Calculated properties

Q: What does hybrid DFT (HSE06) give for Hg$_2$Sb$_2$Zn in P3m1?
A: The calculated E$_{gap}$ is 0.00 eV.